DFT results

Within r²SCAN+SOC, NbWMo4 in P3m1 is found to have an average volume per atom of 16.0 Å^3/atom.
tetragonal intermetallic BaSr2MgAg2 in I4mm was studied in HSE06 hybrid DFT, where its computed energy gap equals 0.00 eV.